Computed values

monoclinic zirconia [P21/c, No. 14], Ca dopant on a Zr site complexed with a Sr dopant on a Zr site by HSE06 hybrid DFT → E_b for Fermi level in the middle of the gap (positive = bound) -0.60 eV, E_b for Fermi level at the conduction band minimum (positive = bound) -0.60 eV
ordered Hf0.5Zr0.5O2 [Pc, No. 7], La dopant on a Hf site complexed with a Si dopant on a Hf site, an ordered alloy by PBE0 (remark: the host may rearrange around La_Hf–Si_Hf(+2); the host may rearrange around La_Hf(+1)) → E_b for (La_Hf-Si_Hf) (q = +2) from La_Hf (q = +1) + Si_Hf (q = +1) (positive = bound) 0.42 eV
α-quartz silica, Mg dopant on a Si site complexed with a Sn dopant on a Si site by r2SCAN meta-GGA (remark: the host may rearrange around Mg_Si–Sn_Si(0); the host may rearrange around Mg_Si(0)) → E_b for (Mg_Si-Sn_Si) (q = 0) from Mg_Si (q = 0) + Sn_Si (q = 0) (positive = bound) 1.16 eV
hafnium oxide [Pca21, No. 29], F dopant on an O site complexed with a La dopant on a Hf site by r2SCAN meta-GGA (remark: the host may rearrange around F_O–La_Hf(+2); the host may rearrange around La_Hf(+1)) → E_b for (F_O-La_Hf) (q = +2) from F_O (q = +1) + La_Hf (q = +1) (positive = bound) 0.10 eV
beta-gallium oxide [C2/m, No. 12], F dopant on an O site complexed with an O interstitial by r2SCAN meta-GGA (remark: the host may rearrange around F_O–O_i(+1)) → E_b for (F_O-O_i) (q = +1) from F_O (q = +1) + O_i (q = 0) (positive = bound) 0.20 eV
α-alumina [R-3c, No. 167], Ga dopant on an Al site complexed with a N dopant on an O site by PBE0 (remark: Ga_Al–N_O(+4) may not be converged; N_O(+4) may not be converged) → E_b for (Ga_Al-N_O) (q = +4) from Ga_Al (q = 0) + N_O (q = +4) (positive = bound) 0.30 eV
gallium nitride, Al dopant on a Ga site complexed with a C dopant on a N site by HSE06 hybrid DFT → E_b for Fermi level in the middle of the gap (positive = bound) -0.25 eV, E_b for Fermi level at the conduction band minimum (positive = bound) -0.25 eV, E_b for neutral pair from neutral constituents (positive = bound) -0.21 eV
4H-silicon carbide, Ga dopant on a Si site complexed with the Si vacancy by r2SCAN meta-GGA (remark: Ga_Si–v_Si(0) can rearrange into a lower defect; Ga_Si–v_Si can rearrange into a lower defect; v_Si can rearrange into a lower defect) → E_b for (Ga_Si-V_Si) (q = 0) from Ga_Si (q = 0) + V_Si (q = 0) (positive = bound) 0.18 eV
cubic indium oxide, In vacancy complexed with the H interstitial by HSE06 hybrid DFT (remark: the host may rearrange around v_In–H_i(+1)) → E_b for (V_In-H_i) (q = +1) from V_In (q = 0) + H_i (q = +1) (positive = bound) 1.30 eV
silicon, substitutional Te atom complexed with the O interstitial by HSE06 hybrid DFT → E_b for (Te_Si-O_i) (q = +2) from Te_Si (q = +2) + O_i (q = 0) (positive = bound) 0.13 eV, E_b for (Te_Si-O_i) (q = +1) from Te_Si (q = +1) + O_i (q = 0) (positive = bound) 0.09 eV, E_b for (Te_Si-O_i) (q = 0) from Te_Si (q = 0) + O_i (q = 0) (positive = bound) 0.04 eV